First-principles data

Q: What does r²SCAN give for nitinol [P31m]?
A: The Bader partial charge averaged over Ti sites is 1.28 e and the Bader partial charge averaged over Ni sites is -1.28 e.

Task: estimate the r²SCAN+rVV10 result for (Br3)(AsF6) [P-1].
Answer: Bader partial charge averaged over As sites 3.26 e, Bader partial charge averaged over Br sites 0.29 e and Bader partial charge averaged over F sites -0.69 e